Calculated properties

C3H14FInN2O6P2 (space group P-1); r2SCAN+rVV10; E_above_hull 59 meV atom⁻¹; cohesive energy 4.20 eV per atom; density ρ 2.40 g/cm³
GeO2 (space group C2/m); DFT (r2SCAN); Ge–O nearest-neighbor distance 1.88 angstrom